Simulation summary

According to r2SCAN ΔSCF on r2SCAN+rVV10 geometries, a Zr atom (in C7H12NZr; bonded to H, N and 5 C, and to O of the surface) of the adsorbed product of the step O-Zr(C5H5)(NMe2)2* → O-ZrH(C5H5)(NMe2)* + MeN=CH2 (earlier: ZrCp(NMe2)3 binds at O-H and loses NMe2 as HNMe2) on α-cristobalite SiO2(101) with 4.9 single silanols per nm² (coverage 0.61 per nm²) (remark: not checked against measurements; the product may have lower forms; less sure for a transition metal in a compound) has a core-level Zr 3d5/2 binding-energy shift (relative to Zr bonded to 3 N and 5 C in gaseous ZrCp(NMe2)3) of 1.16 eV, an initial-state part of the Zr 3d5/2 shift (relative to Zr bonded to 3 N and 5 C in gaseous ZrCp(NMe2)3) of 1.56 eV and a final-state (screening) part of the Zr 3d5/2 shift (relative to Zr bonded to 3 N and 5 C in gaseous ZrCp(NMe2)3) of -0.40 eV.
According to PBEsol ΔSCF on r2SCAN+rVV10 geometries, a surface Zr atom (bonded to 8 O; 1.9 Å below the adsorbate-free surface's top heavy atom) beside intact adsorbed HCOOH on hydroxylated m-ZrO2(-111) at a bridging OH coverage of 4.5 nm⁻² (adsorbate coverage of 0.75 per nm²) (remark: its lab check passed, but had no case like this; at best metastable, as a reacted form is lower; a bond of the surface opens; less sure for a transition metal in a compound) has a Zr 3d5/2 core-level shift with respect to the substrate line of 0.20 eV.